Q: What does DFT-r2SCAN give for hafnium zinc nitride (Hf₃Zn₃N) in Fd-3m?
A: The Drude plasma frequency is 1.99 eV, the RMS Fermi velocity is 2.33 ×10⁵ m/s and the λ × ρ0 is 32.5 ×10⁻¹⁶ Ω m².

Q: What does DFT-r2SCAN give for CaY2Sc in R3m?
A: The Drude plasma frequency is 1.88 eV, the RMS Fermi velocity is 2.37 ×10⁵ m/s, the λ × ρ0 is 36.6 ×10⁻¹⁶ Ω m², the smallest intraband plasma frequency is 1.84 eV, the largest intraband plasma frequency is 1.90 eV and the ρλ product along the best axis is 35.3 ×10⁻¹⁶ Ω m².

Q: What does DFT-r2SCAN give for Y3Sc2Mg in P4/mmm?
A: The Drude plasma frequency is 2.26 eV, the RMS Fermi velocity is 2.88 ×10⁵ m/s, the λ × ρ0 is 29.5 ×10⁻¹⁶ Ω m², the smallest intraband plasma frequency is 1.67 eV, the largest intraband plasma frequency is 2.50 eV and the ρλ product along the best axis is 24.5 ×10⁻¹⁶ Ω m².

Q: What does DFT-r2SCAN give for lanthanum palladium antimonide (LaPd₅Sb₂) in Immm?
A: The Drude plasma frequency is 3.35 eV, the RMS Fermi velocity is 3.87 ×10⁵ m/s, the λ × ρ0 is 18.3 ×10⁻¹⁶ Ω m², the smallest intraband plasma frequency is 2.91 eV, the largest intraband plasma frequency is 3.97 eV and the ρλ product along the best axis is 13.1 ×10⁻¹⁶ Ω m².

Task: estimate the DFT-r2SCAN result for BaNi2Ir in R-3m.
Answer: Drude plasma frequency 3.08 eV, RMS Fermi velocity 2.21 ×10⁵ m/s, λ × ρ0 19.1 ×10⁻¹⁶ Ω m², smallest intraband plasma frequency 1.33 eV, largest intraband plasma frequency 3.66 eV and ρλ product along the best axis 13.5 ×10⁻¹⁶ Ω m²

Task: estimate the r2SCAN+rVV10 result for strontium europium gold antimonide (SrEuAu₂Sb₂) in P-3m1.
Answer: Drude plasma frequency 1.34 eV, RMS Fermi velocity 4.10 ×10⁵ m/s, λ × ρ0 126 ×10⁻¹⁶ Ω m², smallest intraband plasma frequency 0.38 eV, largest intraband plasma frequency 1.62 eV and ρλ product along the best axis 86.6 ×10⁻¹⁶ Ω m²

Task: estimate the DFT-r2SCAN result for the Y-Rh-Pd-Sn compound Y₃Rh₂PdSn₃ in P-62m.
Answer: Drude plasma frequency 3.49 eV, RMS Fermi velocity 5.09 ×10⁵ m/s, λ × ρ0 22.4 ×10⁻¹⁶ Ω m², smallest intraband plasma frequency 2.59 eV, largest intraband plasma frequency 4.82 eV and ρλ product along the best axis 12.6 ×10⁻¹⁶ Ω m²

Q: What does DFT-r2SCAN give for lanthanum yttrium plutonium sulfide (LaY₂PuS₄) in P2/m?
A: The Drude plasma frequency is 2.88 eV, the RMS Fermi velocity is 3.60 ×10⁵ m/s, the λ × ρ0 is 23.9 ×10⁻¹⁶ Ω m², the smallest intraband plasma frequency is 2.61 eV, the largest intraband plasma frequency is 3.10 eV and the ρλ product along the best axis is 21.0 ×10⁻¹⁶ Ω m².

Q: What does r2SCAN+rVV10 give for HfNbS4 in P2/m?
A: The Drude plasma frequency is 3.29 eV, the RMS Fermi velocity is 4.81 ×10⁵ m/s, the λ × ρ0 is 22.6 ×10⁻¹⁶ Ω m², the smallest intraband plasma frequency is 1.35 eV, the largest intraband plasma frequency is 4.23 eV and the ρλ product along the best axis is 14.4 ×10⁻¹⁶ Ω m².

Task: estimate the DFT-r2SCAN result for FeNi14As in P4/mmm.
Answer: Drude plasma frequency 3.99 eV, RMS Fermi velocity 2.31 ×10⁵ m/s, λ × ρ0 10.4 ×10⁻¹⁶ Ω m², smallest intraband plasma frequency 3.98 eV, largest intraband plasma frequency 4.00 eV and ρλ product along the best axis 10.2 ×10⁻¹⁶ Ω m²

Task: estimate the DFT-r2SCAN result for the Au-In compound Au₅In₄ in C2/m.
Answer: Drude plasma frequency 6.74 eV, RMS Fermi velocity 11.2 ×10⁵ m/s, λ × ρ0 12.6 ×10⁻¹⁶ Ω m², smallest intraband plasma frequency 6.20 eV, largest intraband plasma frequency 7.35 eV and ρλ product along the best axis 10.8 ×10⁻¹⁶ Ω m²

Q: What does DFT-r2SCAN give for Pd8Zn2In in Immm?
A: The Drude plasma frequency is 4.16 eV, the RMS Fermi velocity is 4.81 ×10⁵ m/s, the λ × ρ0 is 15.4 ×10⁻¹⁶ Ω m², the smallest intraband plasma frequency is 4.04 eV, the largest intraband plasma frequency is 4.28 eV and the ρλ product along the best axis is 15.2 ×10⁻¹⁶ Ω m².

Task: estimate the DFT-r2SCAN result for the V-Rh-Pt compound V₂Rh₆Pt in C2/m.
Answer: Drude plasma frequency 3.42 eV, RMS Fermi velocity 2.35 ×10⁵ m/s, λ × ρ0 10.9 ×10⁻¹⁶ Ω m², smallest intraband plasma frequency 3.14 eV, largest intraband plasma frequency 3.63 eV and ρλ product along the best axis 9.47 ×10⁻¹⁶ Ω m²

Q: What does DFT-r2SCAN give for Mg2Ag4In3 in R-3m?
A: The Drude plasma frequency is 6.20 eV, the RMS Fermi velocity is 11.7 ×10⁵ m/s, the λ × ρ0 is 15.2 ×10⁻¹⁶ Ω m², the smallest intraband plasma frequency is 5.90 eV, the largest intraband plasma frequency is 6.35 eV and the ρλ product along the best axis is 14.5 ×10⁻¹⁶ Ω m².

Task: estimate the DFT-r2SCAN result for the Y-Sc-Al compound YSc₄Al₂ in R-3m.
Answer: Drude plasma frequency 1.80 eV, RMS Fermi velocity 1.85 ×10⁵ m/s, λ × ρ0 30.1 ×10⁻¹⁶ Ω m², smallest intraband plasma frequency 1.36 eV, largest intraband plasma frequency 1.98 eV and ρλ product along the best axis 24.1 ×10⁻¹⁶ Ω m²

Task: estimate the DFT-r2SCAN result for Sc4RhPd2Zn in R-3m.
Answer: Drude plasma frequency 4.88 eV, RMS Fermi velocity 5.48 ×10⁵ m/s, λ × ρ0 11.9 ×10⁻¹⁶ Ω m², smallest intraband plasma frequency 4.82 eV, largest intraband plasma frequency 4.99 eV and ρλ product along the best axis 11.4 ×10⁻¹⁶ Ω m²

Q: What does DFT-r2SCAN give for Ca2Sc3S6 in C2/m?
A: The Drude plasma frequency is 2.63 eV, the RMS Fermi velocity is 4.41 ×10⁵ m/s, the λ × ρ0 is 32.2 ×10⁻¹⁶ Ω m², the smallest intraband plasma frequency is 2.28 eV, the largest intraband plasma frequency is 2.81 eV and the ρλ product along the best axis is 28.7 ×10⁻¹⁶ Ω m².

Q: What does DFT-r2SCAN give for MgAg5 in C2/m?
A: The Drude plasma frequency is 8.30 eV, the RMS Fermi velocity is 13.0 ×10⁵ m/s, the λ × ρ0 is 9.59 ×10⁻¹⁶ Ω m², the smallest intraband plasma frequency is 8.05 eV, the largest intraband plasma frequency is 8.50 eV and the ρλ product along the best axis is 9.17 ×10⁻¹⁶ Ω m².

Q: What does DFT-r2SCAN give for Ti9Fe2Ru18B8 in P4/mbm?
A: The Drude plasma frequency is 1.35 eV, the RMS Fermi velocity is 1.81 ×10⁵ m/s, the λ × ρ0 is 51.8 ×10⁻¹⁶ Ω m², the smallest intraband plasma frequency is 0.90 eV, the largest intraband plasma frequency is 1.96 eV and the ρλ product along the best axis is 25.0 ×10⁻¹⁶ Ω m².

Task: estimate the DFT-r2SCAN result for the Pd-Al compound Pd₅Al₃ in Pbam.
Answer: Drude plasma frequency 3.82 eV, RMS Fermi velocity 4.77 ×10⁵ m/s, λ × ρ0 17.8 ×10⁻¹⁶ Ω m², smallest intraband plasma frequency 3.44 eV, largest intraband plasma frequency 4.06 eV and ρλ product along the best axis 15.3 ×10⁻¹⁶ Ω m²

Task: estimate the DFT-r2SCAN result for the Sc-Mg-Au-Al compound ScMgAuAl in F-43m.
Answer: Drude plasma frequency 5.58 eV, RMS Fermi velocity 8.60 ×10⁵ m/s and λ × ρ0 13.6 ×10⁻¹⁶ Ω m²

Task: estimate the r2SCAN+rVV10 result for rubidium thallium cerium selenide (Rb₃TlCe₃Se₈) in R-3m.
Answer: Drude plasma frequency 0.99 eV, RMS Fermi velocity 0.87 ×10⁵ m/s, λ × ρ0 151 ×10⁻¹⁶ Ω m², smallest intraband plasma frequency 0.17 eV, largest intraband plasma frequency 1.21 eV and ρλ product along the best axis 102 ×10⁻¹⁶ Ω m²

Task: estimate the r2SCAN+U result for iron oxide (Fe₁₃O₁₄) in R-3.
Answer: Drude plasma frequency 0.30 eV, RMS Fermi velocity 0.24 ×10⁵ m/s, λ × ρ0 147 ×10⁻¹⁶ Ω m², smallest intraband plasma frequency 0.14 eV, largest intraband plasma frequency 0.36 eV and ρλ product along the best axis 108 ×10⁻¹⁶ Ω m²

Q: What does DFT-r2SCAN give for BaPt2Sn2 in P4/nmm?
A: The Drude plasma frequency is 4.26 eV, the RMS Fermi velocity is 5.91 ×10⁵ m/s, the λ × ρ0 is 16.7 ×10⁻¹⁶ Ω m², the smallest intraband plasma frequency is 2.84 eV, the largest intraband plasma frequency is 4.82 eV and the ρλ product along the best axis is 12.7 ×10⁻¹⁶ Ω m².

Task: estimate the r2SCAN+rVV10 result for La₈As₄PS₃ in R-3m.
Answer: Drude plasma frequency 3.91 eV, RMS Fermi velocity 7.03 ×10⁵ m/s, λ × ρ0 23.2 ×10⁻¹⁶ Ω m², smallest intraband plasma frequency 3.87 eV, largest intraband plasma frequency 3.97 eV and ρλ product along the best axis 22.9 ×10⁻¹⁶ Ω m²

Q: What does DFT-r2SCAN give for tantalum molybdenum arsenide (Ta₄MoAs₄) in I4/m?
A: The Drude plasma frequency is 2.71 eV, the RMS Fermi velocity is 4.15 ×10⁵ m/s, the λ × ρ0 is 30.2 ×10⁻¹⁶ Ω m², the smallest intraband plasma frequency is 2.52 eV, the largest intraband plasma frequency is 2.80 eV and the ρλ product along the best axis is 28.7 ×10⁻¹⁶ Ω m².

Task: estimate the DFT-r2SCAN result for the Cr-Co-Al compound CrCo₅Al₄ in P4/mmm.
Answer: Drude plasma frequency 3.01 eV, RMS Fermi velocity 3.21 ×10⁵ m/s, λ × ρ0 20.7 ×10⁻¹⁶ Ω m², smallest intraband plasma frequency 2.66 eV, largest intraband plasma frequency 3.18 eV and ρλ product along the best axis 19.9 ×10⁻¹⁶ Ω m²

Task: estimate the DFT-r2SCAN result for the Ba-Zn-Al compound Ba₃Zn₂Al₄ in P-6m2.
Answer: Drude plasma frequency 3.11 eV, RMS Fermi velocity 4.75 ×10⁵ m/s, λ × ρ0 26.9 ×10⁻¹⁶ Ω m², smallest intraband plasma frequency 0.80 eV, largest intraband plasma frequency 3.77 eV and ρλ product along the best axis 18.6 ×10⁻¹⁶ Ω m²

Q: What does DFT-r2SCAN give for strontium ruthenium zinc boride (SrRu₂Zn₂B) in P4/mmm?
A: The Drude plasma frequency is 3.09 eV, the RMS Fermi velocity is 3.05 ×10⁵ m/s, the λ × ρ0 is 17.7 ×10⁻¹⁶ Ω m², the smallest intraband plasma frequency is 2.99 eV, the largest intraband plasma frequency is 3.28 eV and the ρλ product along the best axis is 17.2 ×10⁻¹⁶ Ω m².

Task: estimate the DFT-r2SCAN result for the Sr-Ca-Sn compound Sr₂CaSn₆ in C2/m.
Answer: Drude plasma frequency 2.85 eV, RMS Fermi velocity 4.95 ×10⁵ m/s, λ × ρ0 32.5 ×10⁻¹⁶ Ω m², smallest intraband plasma frequency 1.85 eV, largest intraband plasma frequency 3.27 eV and ρλ product along the best axis 25.7 ×10⁻¹⁶ Ω m²

Q: What does DFT-r2SCAN give for strontium palladium antimonide (Sr₂Pd₄Sb₃) in Cmce?
A: The Drude plasma frequency is 3.14 eV, the RMS Fermi velocity is 4.82 ×10⁵ m/s, the λ × ρ0 is 26.9 ×10⁻¹⁶ Ω m², the smallest intraband plasma frequency is 3.07 eV, the largest intraband plasma frequency is 3.27 eV and the ρλ product along the best axis is 25.2 ×10⁻¹⁶ Ω m².

Q: What does DFT-r2SCAN give for lanthanum palladium silicide (LaPdSi₃) in I4mm?
A: The Drude plasma frequency is 4.70 eV, the RMS Fermi velocity is 7.81 ×10⁵ m/s, the λ × ρ0 is 18.7 ×10⁻¹⁶ Ω m², the smallest intraband plasma frequency is 2.53 eV, the largest intraband plasma frequency is 5.47 eV and the ρλ product along the best axis is 14.4 ×10⁻¹⁶ Ω m².